DFT results

Y2TiPd9 (P4/mmm, No. 123); r2SCAN; Drude plasma frequency: 3.78 eV; r.m.s. Fermi speed: 5.35 ×10⁵ m/s; ρ_0λ product: 20.4 ×10⁻¹⁶ Ω m²; smallest principal plasma frequency: 3.77 eV; highest plasma frequency ω_p in any direction: 3.79 eV; resistivity scaling figure of merit ρλ for the best axis: 19.8 ×10⁻¹⁶ Ω m²
BaSrZn10 (Pmmm, No. 47); r2SCAN; wavelength of the reflectance dip: 720 nm; R_min at the reflectivity dip: 61 %
Nb2VRh9 (P4/mmm, No. 123); r2SCAN; V/N: 14.1 Å³ per atom
Y4GeTe2S (P2/m, No. 10); r2SCAN+rVV10; G-modulus: 47.1 GPa; modulus of elasticity: 116 GPa; Poisson's ratio: 0.24; density: 5.70 g/cm3; hydrostatic bulk modulus: 73.6 GPa; universal elastic anisotropy index: 0.95
C14H15FN2O2S (P-1, No. 2); HSE06; computed band gap: 3.93 eV
Rb3TlTh2S6 (C2/m, No. 12); r2SCAN + spin-orbit coupling; energy separation of the spin-split valence bands: 0.00 meV; k-linear spin-splitting coefficient of the valence band: 0.00 eV Å; conduction-band spin splitting Δ_c: 0.00 meV; spin-splitting parameter α of the conduction band: 0.00 eV Å
LiCa2InO4 (P2/m, No. 10); r2SCAN + spin-orbit coupling; energy separation of the spin-split valence bands: 0.00 meV; k-linear spin-splitting coefficient of the valence band: 0.00 eV Å; conduction-band spin splitting Δ_c: 0.00 meV; spin-splitting parameter α of the conduction band: 0.00 eV Å
SrCa3U2N6 (C2/m, No. 12); r2SCAN; electron mass parallel to the c-axis: 0.62 m_0; electron effective mass along the b axis: 1.2 m_0; m_e* (⊥ bc): 1.6 m_0